DFT results

At the r2SCAN+rVV10 level, F-43m TiPtGe(100) on P63/mmc YCuO2(11-22) shows an ideal work of separation of 2.40 J/m², a d_min (film–substrate) of 1.82 Å and a dipole potential step across the interface of 1.06 eV.